At the PBEsol level, orthorhombic Si<sub>3</sub>Se<sub>4</sub> [Pbam] (remark: without LO-TO splitting) shows a highest optical phonon frequency at Γ of 381 cm-1.